First-principles data

Compound; Space group; System; Functional; Remark; Result; experiment
c-silicon; -; aluminum-carbon pair (Al(Si)–C(Si)), charge -1, C3v symmetry, local vibrational mode: the 2nd highest of 2; HSE06 at r²SCAN's lattice; -; harmonic vibrational frequency (64-site supercell, single k-point) 592 cm-1; -
copper (Cu); Fm-3m, No. 225; Cd substituting for Cu at the unstable stacking fault for 1/2[1-10] slip on (110); DFT (r2SCAN); not checked against measurements; segregation energy at the site closest to the fault plane (negative = bound) -0.133 eV; -
Ga- and Ta-codoped o-Hf0.5Zr0.5O2 (Pca2₁), Ga at 3.12% and Ta at 3.12% of the cation sublattice; -; zero external stress, random alloy modelled by one Hf15Zr15GaTaO64 SQS; DFT (r2SCAN); -; "one third of the trace of the static dielectric tensor at fixed strain 24.3; static relative permittivity εr along the long axis a at constant strain 20.6; b-axis static k value at fixed strain 26.5; εc at fixed strain (static, polar axis) 25.6"; -
cyclo[CH(SiI2)CHCHCHCH] adsorbed on Si-terminated C49-TiSi2(021) (axes a < c < b); -; -; rev-vdW-DF2; some starts fell apart, so it may be short-lived; longest C-C bond length in the adsorbate 1.57 Å; -
wurtzite GaN; P63mc; Sn on Ga's site, charge +1; DFT (r2SCAN); -; "mean QTAIM charge q(N) of 3 atoms 2.0 Å from the centre of the defect -1.60 e; Bader effective charge of an individual N atom at a distance of 2.1 Å from the defect center -1.60 e; Bader effective charge of an individual N atom at a distance of 3.2 Å from the defect center -1.62 e; mean QTAIM charge q(Ga) of 10 atoms 3.2 Å from the centre of the defect 1.62 e"; -
a-Al2O3/a-InGaZn4O7 interface with a nearby oxygen vacancy; -; d = 5.1 Å from interface 2 into a-Al2O3, local coordination 3 × Al; DFT (r2SCAN); "one site in one model; shallow levels aren't counted; a lower structure may be missing"; most stable charge state over the full EF range of the a-InGaZn4O7 bandgap 2 e; -
gaseous SnF2(OH); -; name: difluoro(hydroxo)tin; ωB97X-D3(BJ); -; "q_Hirshfeld(Sn) 0.74 e; Hirshfeld charge on each F atom -0.28 e; net Hirshfeld charge of the hydroxide ligand -0.17 e; Hirshfeld ρs(Sn) 0.64; Hirshfeld spin population on each F atom 0.10; Hirshfeld spin population on the hydroxo ligand 0.17"; -
beta-silicon nitride; P63/m, No. 176; oxygen-oxygen pair (O(N)–O(i)), charge 0, spin 1/2, on the N site with 3 Si at a mean 1.73 Å, about Cs symmetry, nucleus: Si with 1 O at 1.64 Å and 3 N at 1.71 to 1.73 Å, part of the defect, 1.64 Å from the atom with the most spin; PBEsol on HSE06 geometries; the isotropic part lacks core polarization; "²⁹Si isotropic hyperfine coupling constant 15.1 MHz; A_dip(²⁹Si) (A∥ = A_iso + 2A_dip) -0.57 MHz"; -
In-Ga-Zn oxide (amorphous, 2:1:1 metal atomic ratio); -; "Ga atom (with a share of the trapped electrons; neighbours O at 1.88, 1.89 and 1.99 Å; nearest metal In at 2.80 Å; 1.66 Å from the defect) at an O vacancy (charge 0; the missing O was bonded to 2 In, 1 Ga and 1 Zn; nearest metals Ga at 1.7 Å, In at 2.0 Å, In at 2.2 Å, Zn at 2.2 Å and Zn at 3.1 Å)"; LAK ΔSCF on r²SCAN geometries; "not checked against measurements; a learned potential made the glass; it may ionize in a larger cell"; core-electron binding energy shift ΔCEBE of Ga 2p from the Ga mean in the defect-free film -0.36 eV; -
gas-phase reaction SiH2Cl2 + HN(CH3)2 → SiH2ClN(CH3)2 + HCl; -; -; r²SCAN-D4//ωB97X-D3(BJ); "the same calculation in ωB97M-V missed its lab check on activation energies; the saddle lies below the separated products"; enthalpy of activation at 298 K (singlet pathway, from separated reactants) -9.1 kJ/mol; -
amorphous SiO2 surface with an OH density of 4.1 nm⁻²; -; full inhibitor layer of acetic acid (bound by AcOH + OH* → C2H3O2* + H2O), lateral cell area 1.45 nm², 3.4 molecules per square nanometre; ωB97M-V//r²SCAN+rVV10; "r2SCAN+rVV10 missed its lab check on layers' densities and losses; one patch of a glass that a learned potential made; the slab has a lower form"; "mean ΔE_rxn per molecule 0.03 eV; energy change on re-adsorption of the most loosely bound inhibitor molecule 0.06 eV"; -
Hf5Si3; P63/mcm, No. 193; -; DFT (r2SCAN); -; "a 7.861 Å; length of lattice vector c 5.481 Å"; a = 7.89, c = 5.55 Å (Mn5Si3 type)